Calculations on a shorted capacitor of tetragonal (P4mm) KNbO3 (001) between TiC(001) electrodes (16 cation planes thick, ending in NbO2 below and KO above, rock-salt TiC strained to fit the film, abrupt single-domain model) with PBEsol on r2SCAN+rVV10 geometries (remark: not checked against measurements; the electrode is strained by up to 8.1%; sensitive to the k-mesh; carriers spilled into the film in r2SCAN+rVV10, so barriers and fields reflect a pinned band edge, not the interface; such voltages were far off in lab checks, mostly with the wrong sign) yield a V<sub>built</sub>-in (top-electrode minus bottom-electrode electron barrier, zero electric displacement) of 0.13 V.

Calculations on a metal-ferroelectric-metal stack of (001)-oriented P4mm PbTiO<sub>3</sub> and Pd(001) electrodes at zero bias (16 cation planes thick, ending in TiO2 below and PbO above, fcc Pd strained to fit the film, abrupt single-domain model) with RPBE on r2SCAN+rVV10 geometries (remark: not checked against measurements; carriers spilled into the film in r2SCAN+rVV10, so barriers and fields reflect a pinned band edge, not the interface; such voltages were far off in lab checks, mostly with the wrong sign) yield a V<sub>built</sub>-in (top-electrode minus bottom-electrode electron barrier, zero electric displacement) of 0.70 V.

With PBEsol on r2SCAN+rVV10 geometries, we obtain for a shorted capacitor of polar (Pca21) Hf0.5Zr0.5O2 (001) between W(110) electrodes (8 cation planes thick, ordered alloy, bcc W strained to fit the film, abrupt single-domain model, polarization counted from cubic fluorite, with 1 O added for each outermost cation at its top interface) (remark: not checked against measurements; such voltages were far off in lab checks, mostly with the wrong sign) a V<sub>built</sub>-in (top-electrode minus bottom-electrode electron barrier, zero electric displacement) of 0.06 V.

With RPBE on r2SCAN+rVV10 geometries, we obtain for a shorted capacitor of wurtzite Al0.67Sc0.33N (0001) on Pt(111) and under Ti-ended TiN(111) (8 cation planes thick, ordered alloy with zigzag chains of the rarer cation, fcc Pt and rock-salt TiN strained to fit the film, abrupt single-domain model) (remark: not checked against measurements; the top electrode is strained by up to 5.6%; such voltages were far off in lab checks, mostly with the wrong sign) a V<sub>built</sub>-in (top-electrode minus bottom-electrode electron barrier, zero electric displacement) of -0.73 V.

With r2SCAN+rVV10, we obtain for an orthorhombic (Pca2_1) Hf<sub>0.5</sub>Zr<sub>0.5</sub>O<sub>2</sub>(001) ferroelectric capacitor with Ti-terminated TiN(111) electrodes at zero bias (8 cation planes thick, ordered alloy, rock-salt TiN strained to fit the film, abrupt single-domain model, polarization counted from cubic fluorite, with Ti in place of all the outermost cations at its top interface) (remark: not checked against measurements; sensitive to spin; such voltages were far off in lab checks, mostly with the wrong sign) a V<sub>built</sub>-in (top-electrode minus bottom-electrode electron barrier, zero electric displacement) of 0.30 V.

With PBEsol on r2SCAN+rVV10 geometries, we obtain for a shorted capacitor of wurtzite Al0.67Sc0.33N (0001) on Ti-ended TiN(111) and under Ru(0001) (8 cation planes thick, ordered alloy with zigzag chains of the rarer cation, rock-salt TiN and hcp Ru strained to fit the film, abrupt single-domain model) (remark: not checked against measurements; the bottom electrode is strained by up to 5.6%; such voltages were far off in lab checks, mostly with the wrong sign) a V<sub>built</sub>-in (top-electrode minus bottom-electrode electron barrier, zero electric displacement) of 0.36 V.

With PBEsol on r2SCAN+rVV10 geometries, we obtain for a zero-bias MIM junction of FE Hf<sub>0.5</sub>Zr<sub>0.5</sub>O<sub>2</sub>(001) (Pca2_1) with Mo(110) on both sides (8 cation planes thick, ordered alloy, bcc Mo strained to fit the film, abrupt single-domain model, polarization counted from cubic fluorite, with Ti in place of all the outermost cations at its top interface) (remark: not checked against measurements; such voltages were far off in lab checks, mostly with the wrong sign) a V<sub>built</sub>-in (top-electrode minus bottom-electrode electron barrier, zero electric displacement) of 0.00 V.

Calculations on a shorted capacitor of polar (Pca21) Hf0.5Zr0.5O2 (111) between Ru(0001) electrodes (6 cation planes thick, ordered alloy, hcp Ru strained to fit the film, abrupt single-domain model, polarization counted from cubic fluorite, with 1/2 O removed for each outermost cation at its top interface) with PBEsol on r2SCAN+rVV10 geometries (remark: not checked against measurements; such voltages were far off in lab checks, mostly with the wrong sign) yield a V<sub>built</sub>-in (top-electrode minus bottom-electrode electron barrier, zero electric displacement) of -0.24 V.